Calculated properties

## LiAlSe₂ [I4̄2d, #122], (110) facet, film 6.2 angstroms in thickness
DFT (r2SCAN) results
electron affinity: 3.29 eV

## InGa2AlN2P2 [Pm]
DFT (r2SCAN) results
energy of formation: -0.41 eV/atom